DFT results

- Ti$_{25}$Pd$_{27}$Sn$_{26}$ (space group R3, rhombohedral), $\mathrm{Vac_{Ti}}^{×}$ defect: r2SCAN net magnetic moment of the vacancy supercell relative to the pristine supercell 0.51 μB
- Pb$_{2}$Pr$_{2}$O$_{7}$ (space group Fd$\bar{3}$m, cubic), $\mathrm{Vac_{O}}^{×}$ defect: r2SCAN (remark: 4f moments left out) net magnetic moment of the vacancy supercell relative to the pristine supercell 0.00 μB
- Zr2Ag2Al (space group I4/mmm), neutral Al vacancy: r2SCAN net magnetic moment of the vacancy supercell relative to the pristine supercell 0.00 μB
- Tl$_{4}$RhRu$_{3}$O$_{14}$ (space group R$\bar{3}$m, rhombohedral), $\mathrm{Vac_{O}}^{×}$ defect: r2SCAN net magnetic moment of the vacancy supercell relative to the pristine supercell -0.01 μB